Computed values

Within SevenNet-0 (machine-learned potential), W2MoCrN4 (space group P3m1) (+1% biaxial strain in the (10-10) plane) is found to have an average volume per atom of 10.1 A^3/atom.
Cd<sub>2</sub>SSe (space group P-4m2) (-1.5% isotropic strain within the (001) plane) was studied in r²SCAN, where its average volume per atom equals 26.9 A^3/atom.